First-principles data

We ran transition-state theory on HSE06-D3(BJ)//r²SCAN+rVV10 on the reaction Cl* + HfCp(NMe2)3 → NMe2* + Hf(C5H5)Cl(NMe2)2 (HfCp(NMe2)3 = (cyclopentadienyl)tris(dimethylamido)hafnium) on chlorinated monoclinic HfO2(-111), with 2.3 terminal Cl and 6.9 bridging Cl per nm² (1.31 nm² cell, gas at 10 Pa) (remark: r2SCAN+rVV10 missed its lab check on sticking probabilities; includes the strain of a crowded layer) and found that its Arrhenius activation energy of the reaction from the adsorbed state (250 °C) is 2.06 eV, its log10 of the rate constant of the reaction from the adsorbed state in s⁻¹ (250 °C) is -8.9, its log10 of the reverse rate constant in s⁻¹ (250 °C) is -7.7 and its log10 of the reaction probability per collision (250 °C) is -20.0.